First-principles data

r2SCAN+rVV10 gives FrZnCmSe<sub>3</sub> (space group Cmcm, no. 63) an average volume of francium atoms by Bader partitioning of 42.2 Å³, an average volume of zinc atoms by Bader partitioning of 14.5 Å³, an average Bader volume of Cm of 20.1 Å³ and an average volume of selenium atoms by Bader partitioning of 36.9 Å³.
r2SCAN+U gives LaW<sub>4</sub>O<sub>12</sub> (space group Im-3m, no. 229) an average volume of lanthanum atoms by Bader partitioning of 16.7 Å³, an average volume of tungsten atoms by Bader partitioning of 9.2 Å³ and an average volume of oxygen atoms by Bader partitioning of 14.0 Å³.
r2SCAN+U predicts that Li<sub>2</sub>ZnCoF<sub>6</sub> (space group R3, no. 146) has an average volume of lithium atoms by Bader partitioning of 2.9 Å³, an average volume of zinc atoms by Bader partitioning of 8.6 Å³, an average volume of cobalt atoms by Bader partitioning of 9.2 Å³ and an average volume of fluorine atoms by Bader partitioning of 13.2 Å³.
DFT (r2SCAN) predicts that Nb3Sb2S6 (space group P63/mcm) has an average volume of niobium atoms by Bader partitioning of 12.9 Å³, an average volume of antimony atoms by Bader partitioning of 34.6 Å³ and an average volume of sulfur atoms by Bader partitioning of 22.8 Å³.
DFT (r2SCAN) gives Pd<sub>5</sub>AuBi<sub>4</sub> (space group I4, no. 79) an average volume of palladium atoms by Bader partitioning of 19.0 Å³, an average volume of gold atoms by Bader partitioning of 20.1 Å³ and an average volume of bismuth atoms by Bader partitioning of 23.6 Å³.
DFT (r2SCAN) predicts that BaLaAg<sub>3</sub> (space group Cmcm, no. 63) has an average volume of barium atoms by Bader partitioning of 28.1 Å³, an average volume of lanthanum atoms by Bader partitioning of 28.4 Å³ and an average volume of silver atoms by Bader partitioning of 29.9 Å³.
DFT (r2SCAN) predicts that Rb3Pa2H2O5 (space group I4/mmm) has an average volume of rubidium atoms by Bader partitioning of 26.9 Å³, an average volume of protactinium atoms by Bader partitioning of 17.4 Å³, an average volume of oxygen atoms by Bader partitioning of 16.0 Å³ and an average volume of hydrogen atoms by Bader partitioning of 17.2 Å³.
r2SCAN+rVV10 predicts that Ta<sub>2</sub>IrSe<sub>6</sub> (space group C2/m, no. 12) has an average volume of iridium atoms by Bader partitioning of 16.9 Å³, an average volume of tantalum atoms by Bader partitioning of 13.1 Å³ and an average volume of selenium atoms by Bader partitioning of 26.3 Å³.